Computed values

gaseous Cr(acac) (name: (acetylacetonato)chromium) was studied in ωB97M-V//ωB97X-D3(BJ), where its energy change of the cation on relaxation from the neutral geometry equals -0.57 eV and its ΔE_relax (anion, neutral geometry → anion geometry) equals -0.24 eV. Within ωB97M-V//ωB97X-D3(BJ), gaseous MnF2 (name: manganese difluoride) is found to have an energy change of the cation on relaxation from the neutral geometry of -0.49 eV and a ΔE_relax (anion, neutral geometry → anion geometry) of -0.02 eV.